First-principles data

## orthorhombic In6Ni3La (space group Pmmn)
r²SCAN results
unscreened plasma energy of free electrons: 3.70 eV
least unscreened plasma energy over polarisations: 2.64 eV
lowest plasmon: 12.38 eV
plasmonic quality −ε1/ε2 at 633 nm: 0.01
sunlight absorbed by an opaque piece: 41 %
daylight through a 10 nm film: 23 %

## tetragonal In3TaTi4 (space group I4/mmm)
r²SCAN results
unscreened plasma energy of free electrons: 1.82 eV
least unscreened plasma energy over polarisations: 1.52 eV
lowest plasmon: 14.76 eV
sunlight absorbed by an opaque piece: 43 %
daylight through a 10 nm film: 21 %
width of hyperbolic range: 0.00 eV